Simulation summary

polar Pca2₁ phase of Hf0.5Zr0.5O2 with 3.12 cat.% Cd and compensating vacancies on 1.56% of O sites, fully relaxed (zero stress), one Zr16Hf15CdO63 SQS realization, single ferroelectric domain, Voigt axes 1 ∥ long lattice vector and 3 ∥ P counted from fluorite
functional: DFT-HSE06
remark: not checked against measurements
piezoelectric coefficient d33: -1.2 pm/V
piezoelectric coefficient d31: -3.5 pm/V
piezoelectric coefficient d32: -2.2 pm/V
piezoelectric coefficient d15: -3.2 pm/V
piezoelectric coefficient d24: 6.4 pm/V
thin-film piezoelectric coefficient d33,f along c, substrate-clamped: -2.89 pm/V

(Ca, Si)-codoped w-AlN with Ca on 8.33% and Si on 8.33% of cation sites, cell and ions relaxed to zero stress, one Al40Ca4Si4N48 SQS cell, single ferroelectric domain
functional: r2SCAN+rVV10
remark: this method missed its lab check
piezoelectric coefficient d33: 6.2 pm/V
piezoelectric coefficient d31: -2.5 pm/V
piezoelectric coefficient d15: -3.6 pm/V
thin-film piezoelectric coefficient d33,f along c, substrate-clamped: 4.56 pm/V

wurtzite GaN with Sc on 33.3% of the cation sites, with the dopants filling adjacent basal planes in turn, stress-free, Ga32Sc16N48 cell, single domain
functional: r2SCAN+rVV10
remark: this method missed its lab check
piezoelectric coefficient d33: 5.3 pm/V
piezoelectric coefficient d31: -2.4 pm/V
piezoelectric coefficient d15: -6.4 pm/V
thin-film piezoelectric coefficient d33,f along c, substrate-clamped: 3.42 pm/V

polar orthorhombic (Pca21) Hf0.5Zr0.5O2 with Te on 6.25% of the cation sites, stress-free, one quasi-random Hf15Zr15Te2O64 cell, single domain, axis 1 the long one and 3 along the polarization as counted from fluorite
functional: DFT-HSE06
remark: not checked against measurements
piezoelectric coefficient d33: -0.8 pm/V
piezoelectric coefficient d31: -4.6 pm/V
piezoelectric coefficient d32: -1.5 pm/V
piezoelectric coefficient d15: -3.9 pm/V
piezoelectric coefficient d24: 6.2 pm/V
thin-film piezoelectric coefficient d33,f along c, substrate-clamped: -2.53 pm/V

polar orthorhombic (Pca21) ZrO2 with Sc on 6.25% of the cation sites, compensating vacancies on 1.56% of the O sites and uncompensated vacancies on 3.12% of the O sites, stress-free, one quasi-random Zr30Sc2O61 cell, single domain, axis 1 the long one and 3 along the polarization as counted from fluorite
functional: DFT-PBEsol
remark: not checked against measurements
piezoelectric coefficient d33: -4.1 pm/V
piezoelectric coefficient d31: -0.9 pm/V
piezoelectric coefficient d32: -2.8 pm/V
piezoelectric coefficient d15: -2.3 pm/V
piezoelectric coefficient d24: 10.0 pm/V
thin-film piezoelectric coefficient d33,f along c, substrate-clamped: -5.38 pm/V

(Zn, Zr)-codoped w-AlN with Zn on 12.5% and Zr on 12.5% of cation sites, cell and ions relaxed to zero stress, one Al36Zn6Zr6N48 SQS cell, single ferroelectric domain
functional: DFT (LDA)
remark: the same calculation in r2SCAN+rVV10 missed its lab check
piezoelectric coefficient d33: 14.4 pm/V
piezoelectric coefficient d31: -5.5 pm/V
piezoelectric coefficient d15: -3.5 pm/V
thin-film piezoelectric coefficient d33,f along c, substrate-clamped: 9.11 pm/V

wurtzite GaN with Mg on 8.33% of the cation sites and O on 8.33% of the anion sites, stress-free, one quasi-random Ga44Mg4N44O4 cell, single domain
functional: r2SCAN+rVV10
remark: this method missed its lab check
piezoelectric coefficient d33: 3.3 pm/V
piezoelectric coefficient d31: -1.7 pm/V
piezoelectric coefficient d15: -3.7 pm/V
thin-film piezoelectric coefficient d33,f along c, substrate-clamped: 2.41 pm/V

wurtzite GaN with 8.33% La on the cation sublattice, cell and ions relaxed to zero stress, one Ga44La4N48 SQS cell, single ferroelectric domain
functional: DFT-r2SCAN
remark: the same calculation in r2SCAN+rVV10 missed its lab check
piezoelectric coefficient d33: 3.7 pm/V
piezoelectric coefficient d31: -1.9 pm/V
piezoelectric coefficient d15: -4.3 pm/V
thin-film piezoelectric coefficient d33,f along c, substrate-clamped: 2.57 pm/V

w-ZnO with 2.08% Se on the anion sublattice, Zn48O47Se supercell, cell relaxed to zero stress, no domain walls
functional: DFT-PBEsol
remark: the same calculation in r2SCAN+rVV10 missed its lab check; the gap is narrow, which makes responses unsure
piezoelectric coefficient d33: 11.7 pm/V
piezoelectric coefficient d31: -5.9 pm/V
piezoelectric coefficient d15: -13.6 pm/V
thin-film piezoelectric coefficient d33,f along c, substrate-clamped: 5.80 pm/V

w-Al0.67Sc0.33N with 12.5% Ge and 4.17% compensating vacancies on the cation sublattice, cell and ions relaxed to zero stress, one Al24Sc16Ge6N48 SQS cell, single ferroelectric domain
functional: DFT-r2SCAN
remark: the same calculation in r2SCAN+rVV10 missed its lab check
piezoelectric coefficient d33: 15.8 pm/V
piezoelectric coefficient d31: -5.2 pm/V
piezoelectric coefficient d15: -2.6 pm/V
thin-film piezoelectric coefficient d33,f along c, substrate-clamped: 10.45 pm/V

wurtzite AlN co-doped with 4.17% C and 4.17% O on the anion sublattice, Al48C2N44O2 supercell, cell relaxed to zero stress, no domain walls
functional: r2SCAN+rVV10
remark: this method missed its lab check
piezoelectric coefficient d33: 5.7 pm/V
piezoelectric coefficient d31: -2.3 pm/V
piezoelectric coefficient d15: -2.5 pm/V
thin-film piezoelectric coefficient d33,f along c, substrate-clamped: 4.36 pm/V

polar orthorhombic (Pca2_1) ZrO2, La on 3.12% of cation sites, Y on 3.12% of cation sites, compensating O vacancies on 1.56% of O sites, fully relaxed (zero stress), one Zr30LaYO63 SQS realization, single ferroelectric domain, Voigt axes 1 ∥ long lattice vector and 3 ∥ P counted from fluorite
functional: DFT-r2SCAN
remark: not checked against measurements
piezoelectric coefficient d33: -2.2 pm/V
piezoelectric coefficient d31: -3.0 pm/V
piezoelectric coefficient d32: -3.7 pm/V
piezoelectric coefficient d15: -3.8 pm/V
piezoelectric coefficient d24: 8.3 pm/V
thin-film piezoelectric coefficient d33,f along c, substrate-clamped: -4.24 pm/V

(Mg, Hf)-codoped w-Al0.67Sc0.33N with Mg on 4.17% and Hf on 4.17% of cation sites, cell and ions relaxed to zero stress, one Al28Sc16Hf2Mg2N48 SQS cell, single ferroelectric domain
functional: DFT-r2SCAN
remark: the same calculation in r2SCAN+rVV10 missed its lab check
piezoelectric coefficient d33: 26.4 pm/V
piezoelectric coefficient d31: -9.5 pm/V
piezoelectric coefficient d15: -2.2 pm/V
thin-film piezoelectric coefficient d33,f along c, substrate-clamped: 13.45 pm/V

w-ZnO with 8.33% Se on the anion sublattice, Zn48O44Se4 supercell, cell relaxed to zero stress, no domain walls
functional: DFT (LDA)
remark: the same calculation in r2SCAN+rVV10 missed its lab check
piezoelectric coefficient d33: 11.3 pm/V
piezoelectric coefficient d31: -5.8 pm/V
piezoelectric coefficient d15: -13.4 pm/V
thin-film piezoelectric coefficient d33,f along c, substrate-clamped: 5.64 pm/V

(Ca, Ge)-codoped w-GaN with Ca on 25% and Ge on 25% of cation sites, cell and ions relaxed to zero stress, one Ga24Ca12Ge12N48 SQS cell, single ferroelectric domain
functional: r2SCAN+rVV10
remark: this method missed its lab check
piezoelectric coefficient d33: 7.7 pm/V
piezoelectric coefficient d31: -3.5 pm/V
piezoelectric coefficient d15: -3.5 pm/V
thin-film piezoelectric coefficient d33,f along c, substrate-clamped: 4.65 pm/V

polar Pca2₁ phase of ZrO2 with 9.38 cat.% Zn and compensating vacancies on 4.69% of O sites, fully relaxed (zero stress), one Zr29Zn3O61 SQS realization, single ferroelectric domain, Voigt axes 1 ∥ long lattice vector and 3 ∥ P counted from fluorite
functional: r2SCAN+rVV10
remark: not checked against measurements
piezoelectric coefficient d33: -1.4 pm/V
piezoelectric coefficient d31: -0.5 pm/V
piezoelectric coefficient d32: -3.2 pm/V
piezoelectric coefficient d15: -1.6 pm/V
piezoelectric coefficient d24: 9.9 pm/V
thin-film piezoelectric coefficient d33,f along c, substrate-clamped: -2.78 pm/V

Y,Ta-codoped polar orthorhombic HfO2 (Pca2₁) with 3.12% Y and 3.12% Ta on the cation sites, fully relaxed (zero stress), one Hf30YTaO64 SQS realization, single ferroelectric domain, Voigt axes 1 ∥ long lattice vector and 3 ∥ P counted from fluorite
functional: DFT-PBEsol
remark: not checked against measurements
piezoelectric coefficient d33: -2.0 pm/V
piezoelectric coefficient d31: -2.9 pm/V
piezoelectric coefficient d32: -1.8 pm/V
piezoelectric coefficient d15: -2.6 pm/V
piezoelectric coefficient d24: 7.7 pm/V
thin-film piezoelectric coefficient d33,f along c, substrate-clamped: -3.53 pm/V

La,Ta-codoped polar orthorhombic HfO2 (Pca2₁) with 12.5% La and 12.5% Ta on the cation sites, fully relaxed (zero stress), one Hf24La4Ta4O64 SQS realization, single ferroelectric domain, Voigt axes 1 ∥ long lattice vector and 3 ∥ P counted from fluorite
functional: r2SCAN+rVV10
remark: not checked against measurements; the polar phase is strongly distorted; uncertain, as one strain is very soft
piezoelectric coefficient d33: -9.0 pm/V
piezoelectric coefficient d31: -11.7 pm/V
piezoelectric coefficient d32: 0.0 pm/V
piezoelectric coefficient d15: -15.3 pm/V
piezoelectric coefficient d24: 9.0 pm/V

(Sr, Ge)-codoped w-GaN with Sr on 12.5% and Ge on 12.5% of cation sites, cell and ions relaxed to zero stress, one Ga36Sr6Ge6N48 SQS cell, single ferroelectric domain
functional: DFT (LDA)
remark: the same calculation in r2SCAN+rVV10 missed its lab check
piezoelectric coefficient d33: 3.9 pm/V
piezoelectric coefficient d31: -1.8 pm/V
piezoelectric coefficient d15: -4.7 pm/V
thin-film piezoelectric coefficient d33,f along c, substrate-clamped: 2.65 pm/V

polar orthorhombic (Pca2_1) ZrO2, Al on 6.25% of cation sites, Gd on 6.25% of cation sites, compensating O vacancies on 3.12% of O sites, fully relaxed (zero stress), one Zr28Al2Gd2O62 SQS realization, single ferroelectric domain, Voigt axes 1 ∥ long lattice vector and 3 ∥ P counted from fluorite
functional: DFT-PBEsol
remark: not checked against measurements; a more distorted form of the stress-free polar phase is lower
piezoelectric coefficient d33: -4.7 pm/V
piezoelectric coefficient d31: -3.2 pm/V
piezoelectric coefficient d32: -1.9 pm/V
piezoelectric coefficient d15: -4.2 pm/V
piezoelectric coefficient d24: 11.9 pm/V
thin-film piezoelectric coefficient d33,f along c, substrate-clamped: -6.20 pm/V

polar orthorhombic (Pca21) HfO2 with Si on 3.12% of the cation sites and uncompensated vacancies on 1.56% of the O sites, stress-free, one quasi-random Hf31SiO63 cell, single domain, axis 1 the long one and 3 along the polarization as counted from fluorite
functional: DFT-PBEsol
remark: not checked against measurements
piezoelectric coefficient d33: -2.7 pm/V
piezoelectric coefficient d31: -2.7 pm/V
piezoelectric coefficient d32: -1.2 pm/V
piezoelectric coefficient d15: -3.1 pm/V
piezoelectric coefficient d24: 8.9 pm/V
thin-film piezoelectric coefficient d33,f along c, substrate-clamped: -3.91 pm/V

polar Pca2₁ phase of HfO2 with 6.25 cat.% Pb and compensating vacancies on 3.12% of O sites, fully relaxed (zero stress), one Hf30Pb2O62 SQS realization, single ferroelectric domain, Voigt axes 1 ∥ long lattice vector and 3 ∥ P counted from fluorite
functional: r2SCAN+rVV10
remark: not checked against measurements
piezoelectric coefficient d33: -1.8 pm/V
piezoelectric coefficient d31: -3.0 pm/V
piezoelectric coefficient d32: -2.9 pm/V
piezoelectric coefficient d15: -2.8 pm/V
piezoelectric coefficient d24: 5.9 pm/V
thin-film piezoelectric coefficient d33,f along c, substrate-clamped: -3.59 pm/V

Mg/Zr co-substituted wurtzite-type AlN with cation fractions x_Mg = 25% and x_Zr = 25% and the dopants segregated into completely filled [0001] columns, Al24Mg12Zr12N48 supercell, cell relaxed to zero stress, no domain walls
functional: DFT-r2SCAN
remark: the same calculation in r2SCAN+rVV10 missed its lab check
piezoelectric coefficient d33: 21.8 pm/V
piezoelectric coefficient d31: -7.7 pm/V
piezoelectric coefficient d15: -2.2 pm/V
thin-film piezoelectric coefficient d33,f along c, substrate-clamped: 13.28 pm/V

wurtzite GaN with Mg on 16.7% of the cation sites and Nb on 8.33% of the cation sites, stress-free, one quasi-random Ga36Mg8Nb4N48 cell, single domain
functional: DFT (LDA)
remark: the same calculation in r2SCAN+rVV10 missed its lab check
piezoelectric coefficient d33: 5.3 pm/V
piezoelectric coefficient d31: -2.3 pm/V
piezoelectric coefficient d15: -3.7 pm/V
thin-film piezoelectric coefficient d33,f along c, substrate-clamped: 3.71 pm/V

titanium-doped ZrO2 in the polar Pca2_1 phase, Ti on 25% of cation sites, fully relaxed (zero stress), one Zr24Ti8O64 SQS realization, single ferroelectric domain, Voigt axes 1 ∥ long lattice vector and 3 ∥ P counted from fluorite
functional: DFT-PBEsol
remark: not checked against measurements; uncertain, as one strain is very soft; functionals disagree widely
piezoelectric coefficient d33: -4.4 pm/V

polar orthorhombic (Pca21) ZrO2 with Be on 3.12% of the cation sites and compensating vacancies on 1.56% of the O sites, stress-free, one quasi-random Zr31BeO63 cell, single domain, axis 1 the long one and 3 along the polarization as counted from fluorite
functional: DFT-r2SCAN
remark: not checked against measurements; uncertain, as one strain is very soft
piezoelectric coefficient d33: -4.4 pm/V
piezoelectric coefficient d31: -2.4 pm/V
piezoelectric coefficient d32: -4.3 pm/V
piezoelectric coefficient d15: -0.7 pm/V
piezoelectric coefficient d24: 9.4 pm/V

wurtzite AlN with 16.7% B on the cation sublattice, cell and ions relaxed to zero stress, one Al40B8N48 SQS cell, single ferroelectric domain
functional: DFT-HSE06
remark: the same calculation in r2SCAN+rVV10 missed its lab check
piezoelectric coefficient d33: 4.2 pm/V
piezoelectric coefficient d31: -1.7 pm/V
piezoelectric coefficient d15: -1.3 pm/V
thin-film piezoelectric coefficient d33,f along c, substrate-clamped: 3.17 pm/V

(Li, B)-codoped w-ZnO with Li on 8.33% and B on 8.33% of cation sites, cell and ions relaxed to zero stress, one Zn40Li4B4O48 SQS cell, single ferroelectric domain
functional: DFT-r2SCAN
remark: the same calculation in r2SCAN+rVV10 missed its lab check
piezoelectric coefficient d33: 12.1 pm/V
piezoelectric coefficient d31: -5.5 pm/V
piezoelectric coefficient d15: -11.2 pm/V
thin-film piezoelectric coefficient d33,f along c, substrate-clamped: 7.13 pm/V

cerium-doped ZrO2 in the polar Pca2_1 phase, Ce on 12.5% of cation sites, fully relaxed (zero stress), one Zr28Ce4O64 SQS realization, single ferroelectric domain, Voigt axes 1 ∥ long lattice vector and 3 ∥ P counted from fluorite
functional: DFT (LDA)
remark: not checked against measurements
piezoelectric coefficient d33: -4.3 pm/V
piezoelectric coefficient d31: 0.6 pm/V
piezoelectric coefficient d32: -2.6 pm/V
piezoelectric coefficient d15: -0.7 pm/V
piezoelectric coefficient d24: 10.1 pm/V
thin-film piezoelectric coefficient d33,f along c, substrate-clamped: -5.08 pm/V

O-deficient orthorhombic Pca2_1 ZrO2 with uncompensated vacancies on 3.12% of the O sites, at zero stress, Zr32O62 supercell without domain walls, tensor axes: 1 long axis, 3 along P (P = 0 in fluorite)
functional: DFT-r2SCAN
remark: not checked against measurements
piezoelectric coefficient d33: -3.5 pm/V
piezoelectric coefficient d31: -2.7 pm/V
piezoelectric coefficient d32: -2.8 pm/V
piezoelectric coefficient d15: -3.2 pm/V
piezoelectric coefficient d24: 8.4 pm/V
thin-film piezoelectric coefficient d33,f along c, substrate-clamped: -5.29 pm/V

wurtzite GaN with Sc on 25% of the cation sites, with the dopants filling whole columns along c, stress-free, Ga36Sc12N48 cell, single domain
functional: DFT-HSE06
remark: the same calculation in r2SCAN+rVV10 missed its lab check
piezoelectric coefficient d33: 7.0 pm/V
piezoelectric coefficient d31: -2.9 pm/V
piezoelectric coefficient d15: -3.1 pm/V
thin-film piezoelectric coefficient d33,f along c, substrate-clamped: 4.69 pm/V

Lu,Ta-codoped polar orthorhombic ZrO2 (Pca2₁) with 3.12% Lu and 3.12% Ta on the cation sites, fully relaxed (zero stress), one Zr30LuTaO64 SQS realization, single ferroelectric domain, Voigt axes 1 ∥ long lattice vector and 3 ∥ P counted from fluorite
functional: DFT (LDA)
remark: not checked against measurements
piezoelectric coefficient d33: -3.4 pm/V
piezoelectric coefficient d31: -0.9 pm/V
piezoelectric coefficient d32: -2.7 pm/V
piezoelectric coefficient d15: -2.0 pm/V
piezoelectric coefficient d24: 9.0 pm/V
thin-film piezoelectric coefficient d33,f along c, substrate-clamped: -4.73 pm/V